| crystal | symmetry | case | method | result |
|---|---|---|---|---|
| cubic GaMgNiRu | F4̄3m, no. 216 | (1 1 0) surface plane, 8.4 Å film | optB86b-vdW | work function 4.4 eV |
| tetragonal Ba₂CuGa₃Ge₄ | P4̄m2, no. 115 | - | HSE06 | formation energy -0.4 eV per atom |
| trigonal AgCo₃Cu₂ | P3m1, no. 156 | (112̄0) surface plane, 6.4 Å film | HSE06 | density of states within about 0.2 eV of the Fermi level 0.232 states/eV per atom; spin polarisation near the Fermi level -12.34 % |
| cubic AlPdTiZn | F4̄3m, no. 216 | (1 1 0) surface plane, 8.7 Å film | HSE06 | calculated band gap 0.0 eV |